First-principles data

With WC, we obtain for indium trihydride (space group R-3c, No. 167) (pressure: 10 GPa) a near-Fermi-level density of states (DOS, window half-width ≈ 0.2 eV) of 0.053 states/eV per atom.